Simulation summary

r²SCAN+rVV10 run on CdS(11-20) [P63mc] covered by Cu2GeTe3(010) [Imm2] finished: minimum interfacial distance = 2.26 angstrom, interfacial dipole = -0.39 eV
r²SCAN+rVV10 with HSE06 band edges run on Sc3InN(100) [Pm-3m] on KZnF3(100) [Pm-3m] (remark: this method failed a lab check: a barrier's change between two metals on one substrate) finished: n-type barrier height = 0.69 eV, p-type barrier height = 5.69 eV
r2SCAN run on 4H-SiC(0001) covered by VPd3 finished: interfacial energy = 0.93 J m⁻²
r2SCAN run on largely disordered AlPd on amorphous ZrO2 with 7 O/nm² between them (remark: a learned potential made the glass) finished: Φm,vac (separated metal slab) = 5.193 eV